Ga4Au2ReFe [P2/m], SL with (m, n) = (2, 2) by PET-OMat-S (machine-learned potential) -> bulk modulus B 125 GPa
AlInCu2S2TeSe [P1], SL with (m, n) = (2, 2) by DFT-PBEsol -> formation energy -0.5 eV per atom